Computed values

[rev-vdW-DF2] CH3CH2OH adsorbed on Ru(0001) precovered with 2.9 tmm per nm², 1.02 nm² cell, tmm: trimethylenemethane: longest C-H bond length within the adsorbate = 1.11 Å, C-C bond length within the adsorbate = 1.52 Å, C-O bond length within the adsorbate = 1.44 Å, O-H bond length within the adsorbate = 0.97 Å